First-principles data

Ag4Hg2Ge2TeS3Se4 (space group P1) was studied in PET-OMat-S+D3(BJ) (machine-learned potential), where its isotropic aggregate VS equals 1.439 km s⁻¹ and its elastic-constant Debye temperature TD equals 164.5 K. Within LDA, the (100) surface of Sr2In3Bi2 (space group C2/m) (5.6 Å film) is found to have a density of electronic states g(E) within roughly 0.2 eV on either side of the Fermi level of 0.327 states/eV per atom. Silicon-site aluminum in CdSnSiO5 (space group C2/c) (1 out of 4) was studied in HSE06, where its calculated largest spacing between adjacent energy levels near the Fermi level equals 2.672 eV, its calculated highest occupied to lowest unoccupied eigenvalue gap equals 1.270 eV, its total magnetization of the cell equals 1 μB and its maximum spin magnetic moment on a single atom equals 0.405 μB. In substituting for Zn in LaZnPO (space group R-3m) (1 in 8) was studied in HSE06, where its calculated largest spacing between adjacent energy levels near the Fermi level equals 1.554 eV and its calculated highest occupied to lowest unoccupied eigenvalue gap equals 0.000 eV. In experiments on undoped LaZnPO (P4/nmm), the band gap is 1.5 eV (approximate). Within r²SCAN+rVV10, TiIrCoAl (space group F-43m) is found to have a density of electronic states g(E) within roughly 0.4 eV on either side of the Fermi level of 0.293 states/eV per atom, a degree of spin polarisation around EF of 96.37 % and a maximum spin magnetic moment on a single atom of 1.290 μB. Within r²SCAN, a (1 0 0)-oriented surface of MoIr8 (space group I4/mmm) (slab thickness = 4.1 Å) is found to have an average nearest-neighbor distance of 2.548 angstrom, a film thickness (nucleus to nucleus) of 2.504 angstrom and a separation of the closest pair of atoms of 2.463 angstrom. Within PBEsol, NiAg7Au4In4 (space group P-43m) is found to have a spectral reflectance at 589 nm of 69.19 %, an extinction coefficient at 589 nm of 3.804 and an extinction coefficient at 193 nm of 1.487. Germanium-site zinc in Co6SiGe2 (space group P-62m) (1 out of 6) was studied in PBEsol (remark: doubtful), where its total magnetization of the cell equals 15.86 μB. Within LDA, a slab model of the (101) surface of HfTiSi (slab thickness of about 10 Å, indexed in the ordered cell, Ti atoms nearest the surface replaced with Ta) is found to have a density of electronic states g(E) within roughly 0.2 eV on either side of the Fermi level of 0.971 states/eV per atom. NaMgSO4F (space group C2/c) was studied in N12, where its E_onset (α = 10 μm⁻¹) equals 8.181 eV, its spectral reflectance at 589 nm equals 4.768 %, its n(589 nm) equals 1.559, its extinction coefficient at 589 nm equals 0.000, its n(193 nm) equals 1.724 and its extinction coefficient at 193 nm equals 0.000. Within SG4, aluminum-site germanium in Ir3RhAl4 (space group I4/mmm) (1 out of 16) (remark: doubtful: it includes the strain energy of another functional's geometry) is found to have a substitutional energy of 2.02 eV. A neutral vacant boron site in Ta2FeB2 (space group P4/mbm) (30-atom supercell, elemental reference states) was studied in PBEsol, where its defect formation energy equals 2.69 eV. Within r²SCAN, Ti2Ni-type Hf2Pt is found to have a formation energy per atom of -0.85 eV per atom. Gallium-site zinc (site 2 of 4) in Ga4Te3S (space group P-3m1) (1 out of 24) was studied in LDA (remark: doubtful: it includes the strain energy of another functional's geometry), where its substitutional energy equals 0.56 eV. MoN (space group P6_3/mmc) was studied in LDA, where its density of electronic states g(E) within roughly 0.4 eV on either side of the Fermi level equals 0.396 states/eV per atom. Within PBEsol, a (0 1 0)-oriented surface of Zr2VN3 (space group Immm) (slab thickness = 6.7 Å) is found to have a density of electronic states g(E) within roughly 0.2 eV on either side of the Fermi level of 0.499 states/eV per atom, a degree of spin polarisation around EF of -3.79 % and a maximum spin magnetic moment on a single atom of 0.487 μB. A neutral strontium interstitial in Ba2SrBr6 (space group P31m) (27-atom supercell, elemental reference states) was studied in r²SCAN (remark: doubtful), where its defect formation energy equals 2.38 eV. Within r²SCAN, titanium-site silver in orthorhombic CaTiO3 (space group Pnma) (1 out of 8) is found to have a lattice parameter along the a axis of 5.491 angstrom, a lattice constant b of 7.625 angstrom, a length of lattice vector c of 5.386 angstrom, a mean dopant–neighbour distance over the 6 closest atoms of 2.051 angstrom and a per-atom volume change ΔV/V0 of 1.209 %. A (1 0 0)-oriented surface of Pd8CuIn2 (space group C2/m) (slab thickness = 20.0 Å) was studied in PBEsol, where its WF equals 4.43 eV. Within PBEsol, Mg3La3Ir2Au (space group P-62m) is found to have a calculated VBM–CBM gap of 0.00 eV. MoNi5 (space group P-62m) was studied in PBEsol, where its formation energy per atom equals -0.06 eV per atom. V8O (space group P4_2/mnm) was studied in r²SCAN+D3(BJ), where its density of electronic states g(E) within roughly 0.4 eV on either side of the Fermi level equals 0.855 states/eV per atom. The (100) surface of MgAc2O4 (space group I4/mmm) (3.9 Å film) was studied in HSE06, where its average nearest-neighbor distance equals 2.212 angstrom, its film thickness (nucleus to nucleus) equals 2.632 angstrom and its separation of the closest pair of atoms equals 1.972 angstrom. A neutral vacant oxygen site in CaCl2-type PtO2 (in the oxygen-rich limit, using a cell of 24 atoms) was studied in PBEsol, where its defect formation energy equals 2.71 eV.